r2SCAN meta-GGA gives VNbO₄ (C2/c) a net magnetization of 0.3 μB/atom. GGA-PBEsol gives substitutional Nb on the Ta site (site 5 of 5) in Ta₅C₂N₃ (Cm) (1-in-15 replacement) a density of electronic states g(E) within roughly 0.4 eV on either side of the Fermi level of 0.450 states/eV per atom.